{"formula": "isolated slab with 5 metal-atom layers built from bulk ferroelectric Pca21 ZrO2 in the (111) orientation", "case": "polar axis [001], replacements of 3 O by 2 N, 1 per side per 46 Å² cell", "xc": "r2SCAN+rVV10", "remark": "not checked against measurements", "(d_1,2 − d_bulk)/d_bulk for cation planes numbered from the +P face [%]": -3.5, "(d_2,3 − d_bulk)/d_bulk for cation planes numbered from the +P face [%]": 1.7, "(d_3,4 − d_bulk)/d_bulk for cation planes numbered from the +P face [%]": 1.2, "(d_4,5 − d_bulk)/d_bulk for cation planes numbered from the +P face [%]": -2.9}